a-SiBAlOx (Si:B:Al = 50:26:24) by r2SCAN+rVV10 (remark: a learned potential made the glass) → longitudinal speed of sound 5.75 km/s, shear wave speed 3.40 km/s
a-BMgOx (B:Mg = 53:47) by r2SCAN+rVV10 (remark: a learned potential made the glass) → longitudinal speed of sound 6.71 km/s, shear wave speed 3.60 km/s
a-Si-B-Ca-O-N (cation ratio Si:B:Ca = 71:21:8, N/(N+O) = 0.2) by r2SCAN+rVV10 (remark: a learned potential made the glass) → longitudinal speed of sound 6.06 km/s, shear wave speed 3.60 km/s
a-Al-B-O-N (cation ratio Al:B = 67:33, N/(N+O) = 0.38) by r2SCAN+rVV10 (remark: a learned potential made the glass) → longitudinal speed of sound 8.59 km/s, shear wave speed 4.79 km/s
amorphous B65Al19Si10Mg6 oxide by r2SCAN+rVV10 (remark: a learned potential made the glass) → longitudinal speed of sound 4.92 km/s, shear wave speed 2.87 km/s
a-Si-B-Ba-O-N (cation ratio Si:B:Ba = 66:27:7, N/(N+O) = 0.19) by r2SCAN+rVV10 (remark: a learned potential made the glass) → longitudinal speed of sound 5.73 km/s, shear wave speed 3.30 km/s
amorphous silicon boron oxide (B/(Si+B) = 0.17) by r2SCAN+rVV10 (remark: a learned potential made the glass; the cells have voids) → longitudinal speed of sound 5.38 km/s, shear wave speed 3.18 km/s
a-BSiOx (B:Si = 54:46) by r2SCAN+rVV10 (remark: a learned potential made the glass) → longitudinal speed of sound 4.48 km/s, shear wave speed 2.61 km/s
a-Si-B-O-N (cation ratio Si:B = 90:10, N/(N+O) = 0.25) by r2SCAN+rVV10 (remark: a learned potential made the glass) → longitudinal speed of sound 6.86 km/s, shear wave speed 4.07 km/s
a-AlBMgOx (Al:B:Mg = 62:32:6) by r2SCAN+rVV10 (remark: a learned potential made the glass) → longitudinal speed of sound 7.19 km/s, shear wave speed 3.98 km/s
amorphous Si77B23 oxide by r2SCAN+rVV10 (remark: a learned potential made the glass) → longitudinal speed of sound 5.18 km/s, shear wave speed 3.10 km/s